First-principles data

Crystal, System, Functional, Remark, Average length of the stretching bonds [Å]
α-cristobalite SiO2(101) surface with 4.9 single silanol groups per nm², "band of the O-H stretch of OH bonded to Si and Y (one mode per cell) at the reacting site before the step Y-O-H* + HfCl4 → Y-O-HfCl3* + HCl (earlier: YCp3 binds at O-H and loses Cp as CpH, then H2O replaces the grafted group's Cp with OH, releasing CpH (twice)), cell area 1.6 nm²", PBEsol, "one OH had gained or lost an atom beforehand, which the equation doesn't show", 0.971